Ga<sub>3</sub>N<sub>2</sub>As (P6<sub>3</sub>mc) by r2SCAN meta-GGA (remark: without LO-TO splitting) => ω<sub>max</sub>(Γ) 637 cm^-1
CV2 (P-3m1), +2% uniaxial strain along [0001] by r2SCAN meta-GGA (remark: without LO-TO splitting) => ω<sub>max</sub>(Γ) 679 cm^-1
ZnCd<sub>2</sub>STe<sub>2</sub> (P3m1) by DFT (PBEsol) (remark: without LO-TO splitting) => ω<sub>max</sub>(Γ) 273 cm^-1
Ba<sub>2</sub>Au (P-3m1), +1.5% shear strain between [11-20] and [0001] by r2SCAN meta-GGA (remark: without LO-TO splitting) => ω<sub>max</sub>(Γ) 85 cm^-1
TiAgAl<sub>2</sub> (P4mm) by PET-OMat-S (machine-learned potential) (remark: without LO-TO splitting) => ω<sub>max</sub>(Γ) 298 cm^-1
ordered Cd$_{0.25}$Zn$_{0.75}$Se$_{0.25}$Te$_{0.25}$S$_{0.5}$ (Pmm2) by DFT (PBEsol) (remark: without LO-TO splitting) => ω<sub>max</sub>(Γ) 304 cm^-1
LaSc<sub>2</sub>O<sub>4</sub>I (P4/mmm) by HSE06 hybrid DFT (remark: without LO-TO splitting) => ω<sub>max</sub>(Γ) 565 cm^-1
TaNbGe<sub>2</sub>Si<sub>2</sub> (Amm2) by PET-MAD-S 1.6 (machine-learned potential) (remark: without LO-TO splitting) => ω<sub>max</sub>(Γ) 292 cm^-1
Ga<sub>3</sub>NP<sub>2</sub> (Imm2) by r2SCAN meta-GGA (remark: without LO-TO splitting) => ω<sub>max</sub>(Γ) 589 cm^-1
Ba<sub>2</sub>CoAgC (P4/mmm), at 1.5 GPa by vdW-DF2 (remark: without LO-TO splitting) => ω<sub>max</sub>(Γ) 589 cm^-1
CaIrN (P42/mmc) by HSE06 hybrid DFT (remark: doubtful: it relaxed to a cell whose proportions differ from the given one's by over 8%; without LO-TO splitting) => ω<sub>max</sub>(Γ) 915 cm^-1
SnZr<sub>2</sub>S<sub>2</sub>Se<sub>4</sub> (C2), on the lattice of SnPt2S2Se4 by r2SCAN+D3(BJ) (remark: without LO-TO splitting) => ω<sub>max</sub>(Γ) 320 cm^-1
SrLaAg2Ga2 (P-3m1), -1.2% uniaxial strain along [11-20] by DFT (PBEsol) (remark: doubtful: it relaxed to a cell whose proportions differ from the given one's by over 8%; without LO-TO splitting) => ω<sub>max</sub>(Γ) 164 cm^-1
Zr<sub>2</sub>Fe<sub>2</sub>Sn (Cmmm) by DFT (PBEsol) (remark: without LO-TO splitting) => ω<sub>max</sub>(Γ) 294 cm^-1
Sc<sub>2</sub>SiGeO<sub>7</sub> (Cm) by r2SCAN meta-GGA (remark: without LO-TO splitting) => ω<sub>max</sub>(Γ) 1105 cm^-1
AlSCl (P3m1), +0.5% uniaxial strain along [1-100] by PET-OMAD-S+D3(BJ) (machine-learned potential) (remark: without LO-TO splitting) => ω<sub>max</sub>(Γ) 571 cm^-1